DFT results

According to r2SCAN+rVV10, triclinic MnC10O2N8H8 (space group P-1) has a mean Bader charge (Mn) of 1.64 e, a mean Bader charge (C) of 0.89 e, a mean Bader charge (O) of -0.65 e, a mean Bader charge (N) of -1.26 e and a mean Bader charge (H) of 0.10 e.
According to r²SCAN, Pt$_{2}$Pd$_{4}$B (space group Fddd, No. 70) has a mean Bader charge (Pd) of 0.00 e, a mean Bader charge (Pt) of -0.29 e and a mean Bader charge (B) of 0.57 e.
According to r2SCAN+rVV10, La3AgO (space group Pnma) has a mean Bader charge (La) of 1.09 e, a mean Bader charge (Ag) of -1.80 e and a mean Bader charge (O) of -1.46 e.
According to r²SCAN, TiIn$_{3}$Mg$_{2}$S$_{8}$ (space group R-3m, No. 166) has a mean Bader charge (Mg) of 1.68 e, a mean Bader charge (In) of 1.47 e, a mean Bader charge (Ti) of 1.77 e and a mean Bader charge (S) of -1.19 e.
At the r²SCAN level, RuFeSb$_{4}$ (space group P2/m, No. 10) shows a mean Bader charge (Fe) of 0.09 e, a mean Bader charge (Ru) of -0.39 e and a mean Bader charge (Sb) of 0.08 e.
At the r²SCAN level, TaTi$_{2}$Si$_{2}$ (space group P4/mbm, No. 127) shows a mean Bader charge (Ti) of 1.25 e, a mean Bader charge (Ta) of 0.32 e and a mean Bader charge (Si) of -1.41 e.
At the r2SCAN+rVV10 level, Th$_{2}$KCs$_{3}$Te$_{6}$ (space group C2/m, No. 12) shows a mean Bader charge (Cs) of 0.76 e, a mean Bader charge (K) of 0.79 e, a mean Bader charge (Th) of 2.06 e and a mean Bader charge (Te) of -1.20 e.
According to r2SCAN+rVV10, TlIrCl6 (space group R-3m) has a mean Bader charge (Tl) of 1.25 e, a mean Bader charge (Ir) of 1.10 e and a mean Bader charge (Cl) of -0.39 e.
At the r²SCAN level, SnPt$_{14}$Pd (space group Amm2, No. 38) shows a mean Bader charge (Pd) of 0.01 e, a mean Bader charge (Pt) of -0.09 e and a mean Bader charge (Sn) of 1.23 e.
At the r2SCAN+rVV10 level, Y$_{6}$Sb$_{5}$Te (space group C2/m, No. 12) shows a mean Bader charge (Y) of 1.73 e, a mean Bader charge (Sb) of -1.79 e and a mean Bader charge (Te) of -1.44 e.
According to r2SCAN+rVV10, Pu$_{2}$ThCs$_{3}$Se$_{6}$ (space group C2/m, No. 12) has a mean Bader charge (Cs) of 0.77 e, a mean Bader charge (Th) of 2.22 e, a mean Bader charge (Pu) of 1.62 e and a mean Bader charge (Se) of -1.29 e.
At the r²SCAN level, Pd2CuZn8 (space group P-1) shows a mean Bader charge (Pd) of -0.68 e, a mean Bader charge (Cu) of -0.11 e and a mean Bader charge (Zn) of 0.18 e.
At the r2SCAN+rVV10 level, Y$_{5}$Te$_{5}$Se$_{2}$ (space group C2/m, No. 12) shows a mean Bader charge (Y) of 1.85 e, a mean Bader charge (Te) of -1.31 e and a mean Bader charge (Se) of -1.35 e.
According to r²SCAN, NpCe$_{3}$Na$_{4}$S$_{8}$ (space group R-3m, No. 166) has a mean Bader charge (Na) of 0.87 e, a mean Bader charge (Ce) of 1.87 e, a mean Bader charge (Np) of 1.90 e and a mean Bader charge (S) of -1.37 e.
According to r²SCAN, Ag2Zn3Al (space group C2/c) has a mean Bader charge (Ag) of -0.47 e, a mean Bader charge (Zn) of 0.04 e and a mean Bader charge (Al) of 0.84 e.
According to r2SCAN+U, KTl2MoF6 (space group Fm-3m) has a mean Bader charge (K) of 0.88 e, a mean Bader charge (Tl) of 0.89 e, a mean Bader charge (Mo) of 2.14 e and a mean Bader charge (F) of -0.80 e.